Within SCAN+rVV10, CuInSiTe₃Se (P1, triclinic) is found to have a calculated band gap of 1.12 eV.
Within M05, GaAlN₂ (P4̄m2, tetragonal) is found to have a calculated band gap of 5.09 eV.
HfV₃S₃Se₅ (P3m1, trigonal) (on the lattice of HfSn3S3Se5) was studied in rVV10, where its calculated band gap equals 0.00 eV.
Within HSE06, PtIr₂ (P3̄m1, trigonal) is found to have a calculated band gap of 0.00 eV.
Within HSE06, LaAgSi (I4̄m2, tetragonal) is found to have a calculated band gap of 0.00 eV.
Within HSE06, MgHf₂In₃ (P2/m, monoclinic) is found to have a calculated band gap of 0.00 eV.
Within HSEsol+SOC, AgPd (P3m1, trigonal) is found to have a calculated band gap of 0.00 eV.
Within HSEsol, CaBe₂P₂ (P3̄m1, trigonal) (on the lattice of SrBe2P2) is found to have a calculated band gap of 1.44 eV.
Sc₂RuIr (P4/mmm, tetragonal) (on the lattice of Sc2RuNi) was studied in HSE06, where its calculated band gap equals 0.00 eV.
SrMn₂Sb₂ (P3̄m1, trigonal) (+1% biaxial strain in the (0001) plane) was studied in HISS (remark: not the ground state; doubtful: it relaxed to a cell whose proportions differ from the given one's by over 8%), where its calculated band gap equals 0.45 eV.
Within LDA, GeS₂ (P4₂/nmc, tetragonal) (+1.2% shear strain between [100] and [001]) is found to have a calculated band gap of 0.95 eV. In experiments on unstrained GeS2 (amorphous), the optical gap is 3.15 eV.
W₃Ga (Pm3̄n, cubic) was studied in HSE06, where its calculated band gap equals 0.00 eV.